First-principles data

La3Ge3Si (Imm2); r²SCAN; colour parameter L*: 71; a* value: 4; b*: -1; C* value in CIELAB color space: 4